Calculated properties

crystal  symmetry  case  method  remark  result
TiO2  P42/nmc  -  GGA-PBE  -  lowest optical phonon at the zone centre (negative if imaginary) -53.64 cm⁻¹
MgHgZn2  Fm-3m  in the MgAuZn2 lattice  GGA-PBEsol  -  lowest optical phonon at the zone centre (negative if imaginary) 131.3 cm⁻¹
SnSi9  I-4m2  -  PET-OMAD-S (machine-learned potential)  -  lowest optical phonon at the zone centre (negative if imaginary) 60.44 cm⁻¹
4H-SiC  -  (0001)-plane biaxial strain: -2.4%  PET-OMAD-S+D3(BJ) (machine-learned potential)  -  lowest optical phonon at the zone centre (negative if imaginary) 189.7 cm⁻¹
ZnO  F-43m  uniaxial strain ε = +3% along [111]  PET-OMat-S (machine-learned potential)  -  lowest optical phonon at the zone centre (negative if imaginary) 349.8 cm⁻¹
KB3C5  Amm2  -  SevenNet-l3i5 (machine-learned potential)  -  lowest optical phonon at the zone centre (negative if imaginary) 70.19 cm⁻¹
Zn2Ta2O7  C2/m  -  GGA-PBE  -  lowest optical phonon at the zone centre (negative if imaginary) -66.14 cm⁻¹
Mg2ZnO3  P-3m1  (0001)-plane biaxial strain: +1%  GGA-PBEsol  -  lowest optical phonon at the zone centre (negative if imaginary) 138.1 cm⁻¹; mean electronic relative permittivity 3.751; long-wavelength refractive index (mean over directions) 1.937; birefringence (extraordinary less ordinary index) -0.029
GdSc3O6  Cm  -  MACE-MPA-0 (machine-learned potential)  -  lowest optical phonon at the zone centre (negative if imaginary) 69.81 cm⁻¹
ZrGeSiO6  P2  -  SevenNet-0 (machine-learned potential)  -  lowest optical phonon at the zone centre (negative if imaginary) -77.17 cm⁻¹
AuGaSe2  C2/m  -  PET-MAD-S 1.6 (machine-learned potential)  doubtful: it relaxed to a cell whose proportions differ from the given one's by over 8%  lowest optical phonon at the zone centre (negative if imaginary) 11.80 cm⁻¹
MoTa2  P-3m1  -  PET-OMat-S (machine-learned potential)  -  lowest optical phonon at the zone centre (negative if imaginary) 123.7 cm⁻¹
cubic perovskite CsCaCl3  Pm-3m  -  DFT-LDA  -  lowest optical phonon at the zone centre (negative if imaginary) 49.98 cm⁻¹
wurtzite SiGe  P63mc  (10-10) plane strained biaxially by +2.4%, remaining dimensions unchanged  Tersoff (force field)  -  lowest optical phonon at the zone centre (negative if imaginary) 126.3 cm⁻¹
W2SSeTe2  P3m1  (0001)-plane biaxial strain: +3%  DFT-LDA  -  lowest optical phonon at the zone centre (negative if imaginary) 26.13 cm⁻¹
ZrSiTe  P4/nmm  uniaxial strain ε = -2% along [110]  PBE+D3(BJ)  -  lowest optical phonon at the zone centre (negative if imaginary) 86.48 cm⁻¹
WSiC2  P3m1  -  GGA-PBEsol  -  lowest optical phonon at the zone centre (negative if imaginary) 55.86 cm⁻¹
BaH2GeO4  I-42d  -  SevenNet-l3i5 (machine-learned potential)  -  lowest optical phonon at the zone centre (negative if imaginary) -614.4 cm⁻¹
WMo3  P2/m  -  PET-MAD-S 1.6 (machine-learned potential)  -  lowest optical phonon at the zone centre (negative if imaginary) 113.0 cm⁻¹
ErRh3C  Pm-3m  -  SevenNet-l3i5 (machine-learned potential)  -  lowest optical phonon at the zone centre (negative if imaginary) 98.78 cm⁻¹
Li3Au  Fm-3m  -  PET-OMat-S (machine-learned potential)  -  lowest optical phonon at the zone centre (negative if imaginary) 158.4 cm⁻¹
Al5B2As7  R3m  -  PET-OMAD-S (machine-learned potential)  -  lowest optical phonon at the zone centre (negative if imaginary) 37.99 cm⁻¹
GeSi5  Imm2  at 6 GPa  GGA-PBEsol  -  lowest optical phonon at the zone centre (negative if imaginary) 102.2 cm⁻¹
TaSe2  -  sheet  GGA-PBEsol  -  lowest optical phonon at the zone centre (negative if imaginary) 134.8 cm⁻¹